First-principles data

compound, system, theory, remark, "core-level O 1s binding energy (from the vacuum level, calibrated to one measured line) [eV]"
"bare α-quartz SiO2(0001), closed by siloxane bridges", surface O atom (bonded to 2 Si; 2.2 Å below the surface's top heavy atom; one of 14 alike), HSE06 ΔSCF on r²SCAN+rVV10 geometries, "its lab check passed, but had no case like this", 538.22